DFT results

compound  symmetry  theory  result
AuIn4PdSb4  C222  GGA-PBEsol  unit-cell edge length a 6.366 Å; b 11.83 Å; lattice parameter c 6.464 Å; theoretical density 8.524 g cm⁻³; mean nearest-neighbor separation 2.791 Å; shortest interatomic distance 2.755 Å
Pb2SnS2Se  C2  GGA-PBEsol  cell volume per atom 25.9 A^3/atom